Calculated properties

We ran r2SCAN+rVV10 on the (110) surface of CdTe (Pbca) (remark: perhaps lowered by a distortion) and found that its surface energy σ is 0.35 J/m^2.
We ran r²SCAN on a (10$\bar{2}$)-oriented surface of BeC$_{2}$CaO$_{6}$ (Pc, monoclinic) (remark: may be polar) and found that its surface energy σ is 0.92 J/m^2.
When a (001)-oriented surface of CdF$_{4}$Na$_{4}$O (P4$_{2}$/m, tetragonal) is calculated with r²SCAN, the surface energy σ is 0.47 J/m^2.
We ran r²SCAN on the (10-13) surface of MnFeAl (P63/mmc) (remark: perhaps lowered by a distortion) and found that its surface energy σ is 1.94 J/m^2.
When a (102)-oriented surface of B$_{2}$S (I4$_{1}$/amd, tetragonal) is calculated with r²SCAN, the surface energy σ is 1.56 J/m^2.
When a (130)-oriented surface of AgMoRbS$_{4}$ (I$\bar{4}$, tetragonal) is calculated with r2SCAN+rVV10 (remark: may be polar), the surface energy σ is 0.31 J/m^2.
When a (010)-oriented surface of BaS$_{3}$Ti (Cc, monoclinic) is calculated with r²SCAN, the surface energy σ is 0.33 J/m^2.
We ran r²SCAN on a (001)-oriented surface of NiSb$_{2}$Sn (Immm, orthorhombic) (spin-paired calculation) and found that its surface energy σ is 0.58 J/m^2.
We ran r²SCAN on a (111)-oriented surface of CrGeTi (Pnma, orthorhombic) and found that its surface energy σ is 1.91 J/m^2.
When a (100)-oriented surface of Cu$_{3}$Li$_{7}$Na$_{4}$SnTe$_{9}$ (C222$_{1}$, orthorhombic) is calculated with r²SCAN (remark: may be polar), the surface energy σ is 0.36 J/m^2.
When a (112)-oriented surface of CCrMnTi (P4/nmm, tetragonal) is calculated with PBEsol, the surface energy σ is 2.94 J/m^2.
We ran r²SCAN on a (121)-oriented surface of Al$_{5}$Os$_{8}$Re$_{2}$Ta$_{5}$ (I4/m, tetragonal) and found that its surface energy σ is 3.32 J/m^2.
When a (110)-oriented surface of FeMn$_{3}$Sc$_{2}$ (Cmcm, orthorhombic) is calculated with r²SCAN, the surface energy σ is 1.55 J/m^2.
When the (101) surface of Rb3AsTeS3 (Pnma) is calculated with r²SCAN, the surface energy σ is 0.22 J/m^2.
We ran r²SCAN on a (001)-oriented surface of O$_{8}$SiZr$_{3}$ (I$\bar{4}$2m, tetragonal) and found that its surface energy σ is 1.39 J/m^2.
When a (100)-oriented surface of AsSbZn$_{2}$ (P2$_{1}$2$_{1}$2$_{1}$, orthorhombic) is calculated with r2SCAN+rVV10, the surface energy σ is 0.63 J/m^2.
When a (011)-oriented surface of Fe$_{3}$LaO$_{6}$ (C2, monoclinic) is calculated with r²SCAN (remark: perhaps lowered by a distortion), the surface energy σ is 0.84 J/m^2.
We ran r²SCAN on a (11$\bar{2}$2)-oriented surface of Co$_{3}$Mn$_{2}$NiSi$_{3}$ (P6$_{3}$/mcm, hexagonal) and found that its surface energy σ is 1.62 J/m^2.
When a (110)-oriented surface of AlIrMgZr (F$\bar{4}$3m, cubic) is calculated with r²SCAN, the surface energy σ is 1.73 J/m^2.
When the (0001) surface of ZrNb3Fe8 (P3m1) is calculated with r²SCAN, the surface energy σ is 2.47 J/m^2.
We ran r2SCAN+rVV10 on a (10$\bar{1}$4)-oriented surface of Bi$_{2}$Sb$_{2}$Te$_{3}$ (R$\bar{3}$m, rhombohedral) and found that its surface energy σ is 0.49 J/m^2.
We ran r²SCAN on a (100)-oriented surface of AlCrGa$_{2}$Ru$_{4}$ (I4/mmm, tetragonal) and found that its surface energy σ is 2.18 J/m^2.
When a (110)-oriented surface of Ni$_{8}$Pt$_{8}$Sc$_{6}$Si$_{7}$ (Fm$\bar{3}$m, cubic) is calculated with r²SCAN, the surface energy σ is 1.75 J/m^2.
We ran r2SCAN+rVV10 on a (01$\bar{1}$4)-oriented surface of Ag$_{4}$BaBi$_{4}$Sr$_{3}$ (P$\bar{3}$m1, trigonal) and found that its surface energy σ is 0.75 J/m^2.